{"formula": "VW2N3", "sg": "Cm", "case": "cell parameters taken from TaW2N3", "xc": "HISS+SOC", "computed bandgap energy [eV]": 0.0}
{"formula": "CsBe4P2As", "sg": "P4/mmm", "xc": "LAK", "average volume per atom [Å³/atom]": 18}
{"formula": "Ta2W3Ti2", "sg": "R-3m", "xc": "r²SCAN+SOC", "D(E) averaged from about 0.2 eV below to about 0.2 eV above E_F [states/eV per atom]": 1.149}
{"formula": "ZrSn", "sg": "Cmcm", "xc": "WC", "computed bandgap energy [eV]": 0.0}